r²SCAN + SOC predicts that TiFeGa (space group No. 189) has an orbital moments (spins along c, Ti) of -0.012 μB.
r²SCAN + SOC predicts that Rh2PtIn (space group No. 119) has an orbital moments (spins along c, Pt) of 0.024 μB and an orbital moments (spins along a, Pt) of 0.029 μB.
r²SCAN + SOC gives BaMnIrP2 (space group No. 119) an orbital moments (spins along c, Mn) of -0.015 μB and an orbital moments (spins along [1 −1 0], Mn) of 0.054 μB.
r²SCAN + SOC predicts that Mn6Co5Zn (space group No. 65) has an orbital moments (spins along c, Zn) of -0.004 μB and an orbital moments (spins along a, Zn) of -0.004 μB.
r²SCAN + SOC gives Ba6PtRu2O12Cl2 (space group P-3m1) an orbital moments (spins along [−0.06 −0.12 1], Pt) of 0.024 μB, an orbital moments (spins along [−0.06 −0.12 1], Ru) of -0.012 μB and an orbital moments (spins along a, Ru) of -0.021 μB.
r²SCAN + SOC predicts that VCrRh6 (space group No. 123) has an orbital moments (spins along c, Cr) of 0.008 μB and an orbital moments (spins along a, Cr) of 0.003 μB.
r²SCAN + SOC predicts that TlVAsI6 (space group No. 149) has an orbital moments (spins along c, V) of 0.015 μB and an orbital moments (spins along c, I) of 0.004 μB.
r²SCAN + SOC predicts that BaLaZnRuO6 (space group No. 82) has an orbital moments (spins along [1 −0.79 0], Ru) of -0.013 μB and an orbital moments (spins along [0.79 1 0], Ru) of -0.012 μB.
r²SCAN + SOC gives Sr2MnNi3As4 (space group No. 115) an orbital moments (spins along c, Mn) of 0.015 μB and an orbital moments (spins along a, Mn) of 0.016 μB.
r²SCAN + SOC gives CoZnSn (space group No. 63) an orbital moments (spins along [1 −0.69 0], Co) of 0.074 μB.
r²SCAN + SOC predicts that Hf2FeRu (space group P4/mmm) has an orbital moments (spins along c, Fe) of 0.010 μB.
r²SCAN + SOC gives Ta2Mn3Sn (space group No. 194) an orbital moments (spins along a, Ta) of 0.005 μB and an orbital moments (spins along a, Mn) of 0.012 μB.
r²SCAN + SOC gives NiRhPdSn (space group I-4m2) an orbital moments (spins along [1 0 −0.16], Ni) of 0.070 μB, an orbital moments (spins along [1 0 −0.16], Rh) of 0.013 μB, an orbital moments (spins along [1 0 −0.16], Pd) of 0.004 μB, an orbital moments (spins along [102], Ni) of 0.070 μB, an orbital moments (spins along [102], Rh) of 0.016 μB and an orbital moments (spins along [102], Pd) of 0.006 μB.
r²SCAN + SOC gives YScMgCo (space group No. 99) an orbital moments (spins along c, Y) of -0.005 μB and an orbital moments (spins along a, Y) of -0.005 μB.
r²SCAN + SOC predicts that Sc2MnGeSi (space group C2/m) has an orbital moments (spins along b, Mn) of 0.013 μB and an orbital moments (spins along [0.83 0 1], Mn) of 0.010 μB.
r²SCAN + SOC predicts that VMn3Ir12 (space group No. 123) has an orbital moments (spins along c, V) of -0.019 μB and an orbital moments (spins along [110], V) of -0.013 μB.
r²SCAN + SOC gives MnZn5 (space group No. 65) an orbital moments (spins along a, Mn) of 0.013 μB and an orbital moments (spins along b, Mn) of 0.008 μB.
r²SCAN + SOC gives FePt6Cu2 (space group P42/mnm) an orbital moments (spins along c, Fe) of 0.080 μB and an orbital moments (spins along [110], Fe) of 0.066 μB.
r²SCAN + SOC gives Cs2TcI2Br4 (space group No. 139) an orbital moments (spins along c, Tc) of 0.015 μB, an orbital moments (spins along c, I) of 0.013 μB, an orbital moments (spins along a, Tc) of 0.073 μB and an orbital moments (spins along a, I) of -0.008 μB.
r²SCAN + SOC predicts that NiIr4 (space group No. 166) has an orbital moments (spins along a, Ni) of 0.024 μB.
r²SCAN + SOC predicts that CrNi2 (space group No. 12) has an orbital moments (spins along [−0.54 1 −0.55], Cr) of 0.002 μB and an orbital moments (spins along [0.47 1 −1], Cr) of 0.004 μB.
r²SCAN + SOC gives Ru2CrSb (space group No. 225) an orbital moments (spins along [1 1 −1], Cr) of 0.022 μB, an orbital moments (spins along [1 −1 0], Ru) of -0.001 μB and an orbital moments (spins along [1 −1 0], Cr) of 0.024 μB.
r²SCAN + SOC predicts that MgVF5 (space group No. 14) has an orbital moments (spins along [1 0 0.19], V) of -0.039 μB.
r²SCAN + SOC gives diiron silicide (space group No. 63) an orbital moments (spins along c, Si) of -0.003 μB and an orbital moments (spins along b, Si) of -0.002 μB.
r²SCAN + SOC predicts that Y2MnAg (space group P4/mmm) has an orbital moments (spins along c, Mn) of 0.004 μB, an orbital moments (spins along a, Y) of -0.005 μB and an orbital moments (spins along a, Mn) of 0.002 μB.
r²SCAN + SOC predicts that FeIr5 (space group P-62m) has an orbital moments (spins along c, Fe) of 0.096 μB and an orbital moments (spins along a, Fe) of 0.075 μB.
r²SCAN + SOC predicts that ScFeGa (space group C2/m) has an orbital moments (spins along [0.05 0 1], Sc) of -0.006 μB, an orbital moments (spins along [0.05 0 1], Fe) of 0.052 μB, an orbital moments (spins along [0.05 0 1], Ga) of 0.000 μB, an orbital moments (spins along b, Sc) of -0.008 μB, an orbital moments (spins along b, Fe) of 0.052 μB and an orbital moments (spins along b, Ga) of 0.002 μB.
r²SCAN + SOC predicts that LaCrPoO6 (space group No. 163) has an orbital moments (spins along [0.19 0 1], Cr) of -0.028 μB.
r²SCAN + SOC predicts that MgV2I6 (space group C2/m) has an orbital moments (spins along [0.09 0 1], V) of 0.017 μB and an orbital moments (spins along b, V) of 0.016 μB.
r²SCAN + SOC predicts that NbCoRuGa (space group No. 216) has an orbital moments (spins along c, Ru) of 0.007 μB and an orbital moments (spins along a, Ru) of 0.006 μB.
r²SCAN + SOC gives Y2MnAl3 (space group No. 166) an orbital moments (spins along c, Y) of -0.002 μB, an orbital moments (spins along c, Mn) of 0.003 μB, an orbital moments (spins along a, Y) of 0.000 μB and an orbital moments (spins along a, Mn) of 0.009 μB.
r²SCAN + SOC gives Pt2CrAl (space group No. 139) an orbital moments (spins along c, Cr) of 0.050 μB, an orbital moments (spins along c, Al) of -0.005 μB, an orbital moments (spins along a, Cr) of 0.016 μB and an orbital moments (spins along a, Al) of -0.001 μB.